hexagonal Zr2TaInC2 [#194] was studied in r²SCAN, where its volume equals 15.7 A^3/atom. Na3C4H [Pmma] was studied in r2SCAN+rVV10, where its volume equals 16.2 A^3/atom. KCa6O6(O2) [P21/c] was studied in r2SCAN+U, where its volume equals 14.1 A^3/atom. Within r²SCAN, orthorhombic Pd15Se2 [#51] is found to have a volume of 16.2 A^3/atom. Pr2Ti3O9 [P-3c1] was studied in r²SCAN, where its volume equals 12.3 A^3/atom. CuAl3PN5 [C2221] was studied in r²SCAN, where its volume equals 10.0 A^3/atom. Within r²SCAN, orthorhombic Pd5Cu2Si [#55] is found to have a volume of 13.7 A^3/atom. Within r²SCAN, triclinic Zn7Mo16TcO56 [#1] is found to have a volume of 18.2 A^3/atom. triclinic Ca2Ag4Sn3GeCl16 [#1] was studied in r2SCAN+rVV10, where its volume equals 26.6 A^3/atom. rhombohedral Ni3Ir2Pt2 [#166] was studied in r²SCAN, where its volume equals 13.3 A^3/atom. BiGaTeO6 [P-31c] was studied in HSE06, where its volume equals 12.8 A^3/atom. Within r²SCAN, monoclinic Ni3PdSi4 [#11] is found to have a volume of 12.6 A^3/atom.